With r2SCAN+rVV10, we obtain for the reaction PH3(g) → PH2* + H* (dissociative adsorption) at two neighbouring atoms of a step's edge (bare Si and bare Si) on otherwise H-covered 4H-SiC(000-1) with bilayer steps (2.62 nm² cell) a d(P–Si) at the TS (bond formed) of 2.34 Å, a d(H–Si) at the TS (bond formed) of 2.72 Å, a d(P–H) at the TS (bond cleaved) of 1.42 Å and a νi(TS), lower bound of 411 cm^-1.

With PBE0-D3(BJ) on r2SCAN+rVV10 geometries, we obtain for one H2O molecule in Al2O3 in the amorphous state (most favorable site in one cell, center to nearest glass atom 2.35 Å before insertion, shortest contact after insertion 1.59 Å for H–O) (remark: not checked against measurements; a learned potential made the glass; bonds of the glass change; for the intact gas, which may also react with the glass) an insertion energy (from the gas phase, negative when bound) of -0.87 eV.

Calculations on a Ga atom (bonded to 4 O; to 5 O without the defect; 2.17 Å from the defect) at an O vacancy holding one H (charge +1; as H on metal; the missing O was bonded to 1 In and 2 Ga; nearest metals Ga at 1.8 Å, In at 1.9 Å, Ga at 2.2 Å, Ga at 3.6 Å and Ga at 3.7 Å) in amorphous phase of In-Ga-Zn-O with 1:2:1 cation stoichiometry with r2SCAN (remark: not checked against measurements; a learned potential made the glass; includes a lasting rearrangement of the glass; without the cell's charged background, about 0.2 eV higher per unit of positive charge; with the core hole its sign may differ) yield an initial-state contribution to the Ga 1s binding energy shift from the average over Ga atoms in the defect-free film of -0.04 eV and a defect-induced initial-state shift in the Ga 1s binding energy of the same atom of 0.02 eV.

Calculations on a Zn atom (bonded to 4 O; 1.91 Å from the defect) at an O vacancy (charge +2; the missing O was bonded to 4 Zn; nearest metals Zn at 1.9 Å, Zn at 2.0 Å, Zn at 2.1 Å, Zn at 2.5 Å and Zn at 2.9 Å) in a-In-Zn-O (cation ratio In:Zn = 1:5) with LAK on r2SCAN geometries (remark: such values missed their lab check; a learned potential made the glass) yield a ⁶⁷Zn quadrupole coupling C_Q (eQV_zz/h) of 21.2 MHz.

With PBEsol, we obtain for a fully strained (unrelaxed in-plane) epitaxial Nb layer on Mo(110) (remark: the same calculation in r2SCAN+rVV10 missed its lab check on wetting; the program warned about an electronic state) a binding energy per atom of the first monolayer relative to free atoms (positive = bound) of 8.08 eV.

Calculations on an O atom (bonded to 1 Ga and 2 Zn; 3.03 Å from the defect) at an O vacancy (charge +2; the missing O was bonded to 2 Ga and 2 Zn; nearest metals Ga at 2.5 Å, Zn at 2.6 Å, Zn at 3.0 Å, Ga at 3.1 Å and Zn at 3.1 Å) in a-Ga-Zn-O (cation ratio Ga:Zn = 1:1) with LAK on r2SCAN geometries (remark: such values missed their lab check; a learned potential made the glass) yield an electric quadrupole coupling constant C_Q of the O-17 nucleus of 4.97 MHz.

With ωB97M-V//ωB97X-D3(BJ), we obtain for OH⁻ formation from Ti(OH)4 by gas-phase DEA with loss of neutral Ti(OH)3 (remark: not checked against measurements) a 0 K thermochemical threshold energy of 2.64 eV.

With optB88-vdW//rev-vdW-DF2, we obtain for the elementary step HCHO* → CH2* + O* on the Al-terminated (110) surface of γ-TiAl (remark: the same calculation in rev-vdW-DF2 missed its lab check; a structure isn't fully relaxed) an activation energy (Ea) relative to the adsorbed reactant state of 0.62 eV and an ETS relative to the gas-phase reactant of -1.63 eV.

With ωB97M-V without VV10//ωB97X-D3(BJ), we obtain for gaseous CrO(OH) (name: hydroxooxochromium) a dipole moment μ of 2.39 D.

Calculations on the aqueous cleavage of the Ge-O bond of Ge(OH)2F-OSiH3 (a cluster model of SiGe's oxide) by H2O2 (keeping its O-O bond) (3 additional explicit water molecules, 1 M etchant, associative mechanism) with ωB97M-V/C-PCM//B3LYP-D4 (remark: this method missed its lab check; the change with temperature is unreliable) yield a base-10 logarithm of the per-bond Eyring rate in s⁻¹ at 80 °C and an etchant concentration of 1 mol L⁻¹ of 4.5.

With r2SCAN+rVV10, we obtain for the reaction AsCl3(g) → AsCl2* + Cl* (dissociative adsorption; the two halves go to opposite ends of two neighbouring dimers) at whichever two nearby dimer atoms give the lowest path (bare Si and bare Si) on 2×1-reconstructed clean Si(001) (2.36 nm² surface cell) (remark: not checked against measurements) a best-site reaction energy, separated reactants to product (best of the sites found) of -3.28 eV.

Calculations on the aqueous cleavage of the Ga-As bond of Ga(OH)2(H2O)-AsH2 (a cluster model of GaAs) by H3PO4 (2 further explicit waters, etchant at 1 mol/L, a path on which the metal first binds the new group) with r2SCAN-D4/SMD//B3LYP-D4 (remark: this method missed its lab check; in ωB97M-V/SMD it lies below a neighboring minimum, so is no barrier from that side; includes the metal's uptake of water; the metal may hold too few waters) yield a free energy at 25 °C of the third activated complex (cleavage of the Ga-As bond) with the separated reactants taken as zero of -14.4 kJ mol⁻¹.

Calculations on SiF3 adsorbed on bare Cu(111) (coverage 1.14 per nm², intact) with rev-vdW-DF2 (remark: the same calculation in r2SCAN+rVV10 missed its lab check) yield an adsorption energy E_ads (negative = exothermic) of -2.26 eV.

With rev-vdW-DF2, we obtain for an adlayer of NH2 on the Si termination of NbSi2(10-12) (surface cell area 1.53 nm²) (remark: not checked against measurements; the surface itself rearranges) an average formation energy per adsorbate at a coverage of 7.8 nm⁻², relative to gas-phase NH3 and H2 of -0.78 eV, an average formation energy per adsorbate at a coverage of 9.8 nm⁻², relative to gas-phase NH3 and H2 of -0.65 eV, an average formation energy per adsorbate at a coverage of 11.7 nm⁻², relative to gas-phase NH3 and H2 of -0.50 eV and an average formation energy per adsorbate at a coverage of 13.7 nm⁻², relative to gas-phase NH3 and H2 of -0.40 eV.

Calculations on Co replacing Al (Co_{Al}) in L12 Al3Sc with RPBE (remark: not checked against measurements) yield a dE_f/dε for uniaxial stress ∥ [100] (ε > 0 in tension, max. over orientations) of 31 meV/%.

Calculations on an O vacancy in amorphous In-Ga-Zn oxide (In:Ga:Zn = 1:3:6) (154-atom sample no. 8, Fermi level at the conduction band minimum, against ½O2) with HSE06 (relaxed in HSE06) (remark: a learned potential made the glass; not checked against measurements) yield a defect formation energy at the lowest-energy site, q = +2 of 2.61 eV and a defect formation energy at the lowest-energy site, q = 0 of 2.57 eV.

With ωB97M-V/SMD//B3LYP-D4 with no outer waters, we obtain for the aqueous species Hf(C3H2O4)(H2O)6²⁺ (square antiprismatic, singlet, ligand bound by 2 carboxyl O; ligand, in any protonation state: malonate) an ε_HOMO of -10.309 eV, an energy of the lowest unoccupied molecular orbital (which may be diffuse) of 0.320 eV, a solvation energy from a continuum solvent model of -1144.8 kJ mol⁻¹ and a dipole moment about the center of mass of 28.84 D.

Calculations on SiGe:C (F-43m, N_C = 7.3×10²⁰ cm⁻³, 3.12% of Ge sites) (atomically ordered alloy, neutral dopants on a regular lattice, r2SCAN cell of the dopant-free crystal, SOC off) with HSE06 on r2SCAN geometries (remark: not checked against measurements) yield an undoped-host L-valley offset EL − Ec of 0.427 eV and a change with doping in the height of the L valley above the conduction band edge of -0.031 eV.

With r2SCAN, we obtain for an O atom (bonded to 3 In; 3.34 Å from the defect) at an O vacancy (charge +2; the missing O was bonded to 1 In, 1 Ga and 1 Zn; nearest metals Zn at 2.3 Å, In at 2.6 Å, Ga at 2.7 Å, Zn at 3.2 Å and In at 3.4 Å) in InGaZnO4 in the amorphous state (remark: not checked against measurements; a learned potential made the glass; without the cell's charged background, about 0.2 eV higher per unit of positive charge; with the core hole its sign may differ) an initial-state contribution to the O 1s binding energy shift from the average over O atoms in the defect-free film of -0.16 eV and a defect-induced initial-state shift in the O 1s binding energy of the same atom of 0.04 eV.

Calculations on a single gas-phase pair of neutral F and Cs atoms (head-on impact, CM-frame energies, lowest electronic state obtained) with scalar-relativistic r2SCAN (remark: not checked against measurements) yield a turning-point distance for a collision energy of 1 eV of 1.585 Å, a turning-point distance for a collision energy of 3 eV of 1.520 Å, a turning-point distance for a collision energy of 10 eV of 1.373 Å, a turning-point distance for a collision energy of 30 eV of 1.180 Å, a turning-point distance for a collision energy of 100 eV of 0.949 Å and a turning-point distance for a collision energy of 300 eV of 0.727 Å.

With r2SCAN+rVV10, we obtain for the Pd(111)/Pca2_1-Hf0.5Zr0.5O2(111)/Pd(111) junction in short circuit (ferroelectric: ordered alloy, 6 cation layers, single domain, electrodes: FCC Pd strained to the ferroelectric, interfaces: abrupt, polarization reference: cubic fluorite) (remark: not checked against measurements) an out-of-plane zero-field polarization of the structure at the film center, relative to cubic fluorite of 30.1 μC/cm², a D-field in the middle of the film of 29.5 μC/cm², a strain normal to the interface at the film's mid-thickness, taking bulk with the same in-plane lattice as zero of 0.0 % and an average out-of-plane polar cation–anion displacement in the bulk of 0.17 Å.

Calculations on the gas-phase reaction InMe2(dmp) → InMe2 + dmp (dmp: 3-dimethylaminopropyl) with a collision-limit estimate on CCSD(T)//PBE0-D3(BJ) (remark: not checked against measurements) yield an upper-limit estimate of log10(k∞ / s⁻¹) at T = 200 °C of -14.9, an upper-limit estimate of log10(k∞ / s⁻¹) at T = 300 °C of -8.6 and an upper-limit estimate of log10(k∞ / s⁻¹) at T = 400 °C of -4.2.

Calculations on H at the coincidence interface between Rh(111) and bilayer graphene (area per solute 0.81 nm², commensurate at 13:16 surface cells, twist angle of 13.9°, in-plane strains of -1.6% and -1.6% in the graphene) with RPBE+D4 (remark: the same calculation in r2SCAN missed its lab check; an idealized interface, with no sites tried inside the graphene) yield a Rice-Wang change in work of separation per solute atom, solute on the Rh fracture surface (negative if embrittling) of -0.15 eV.

Calculations on an F atom (bonded to Ir of the surface; one of 2 alike) of reacted XeF2 (split into Xe (on Ir) and 2 × F (on Ir)) on bare Ir(111) (coverage 0.98 per nm²) with r2SCAN ΔSCF on r2SCAN+rVV10 geometries (remark: its lab check passed, but had no case like this; other products may be lower) yield a binding energy of the F 1s photoemission line (zero at the Fermi level, calibrated using one measured line) of 681.85 eV.